Simulation summary

| formula | space group | system | theory | remark | result | measured |
|---|---|---|---|---|---|---|
| SnGe | P3m1 | neutral Sn vacancy (site 1 of 3), 24-atom cell | DFT (PBEsol) | - | mean outward NN displacement Δr around the defect -0.260 Å; maximum displacement of a host atom from its unrelaxed position 0.540 Å | - |
| stishovite (SiO₂) | P4₂/mnm, no. 136 | (110) facet, d_slab = 14.7 Å | non-SCC DFTB (tight binding) | - | surface formation energy 0.7 J m⁻² | SiO2 (phase not stated): mean surface energy 0.307 J/m² (silica) |
| IrPdGe | P4/nmm, no. 129 | germanium-site aluminum (Al(Ge)), 1 of 8 replaced | optB88-vdW | doubtful: it includes the strain energy of another functional's geometry | substitution energy -1.0 eV | - |
| La₄MgOS₆ | P6₃mc, no. 186 | - | PBE0+D3(BJ) | - | calculated widest DOS gap near the Fermi level EF 4.571 eV; calculated electronic gap between occupied and empty levels 4.571 eV | - |